First-principles data

crystal & space group & case & functional & result \\
\hline
CuCd2GaTe4 & I-42m, tetragonal & - & HSE06+D3 & V/N 29.7 Å³ per atom \\
AcVO4 & I4_1/a, tetragonal & - & Boltzmann equation in r2SCAN & coherence fraction κC/(κP + κC) at 600 K from r2SCAN BTE calculations 19.00 %; lattice thermal conductivity anisotropy ratio κ_max/κ_min at 600 K (BTE, r2SCAN) 1.27; lattice thermal conductivity along the least conductive direction at 600 K (BTE, r2SCAN) 1.84 W/m·K; average phonon linewidth-to-frequency ratio at 600 K from the Boltzmann transport equation with r2SCAN 4.40 %; directionally averaged lattice contribution to the thermal conductivity at 600 K (DFT, r2SCAN) 2.17 W/m·K \\
pyrite-type ZnSe2 & - & temperature: 600, bands: hse06, carriers: electrons, doping: 19 & perturbation theory (r2SCAN) & high-frequency dielectric constant ε∞ used in the AMSET calculation 10.3 \\
Cu2AlO4 & P2/m & - & r2SCAN+U & magnetic moment per atom 0.00 μ_B/atom \\